{"formula": "monoclinic Na4CoTeO6", "sg": "P2/c", "xc": "r2SCAN+U", "remark": "without LO-TO splitting", "highest phonon wavenumber at q = 0 (without LO–TO splitting) [1/cm]": 673}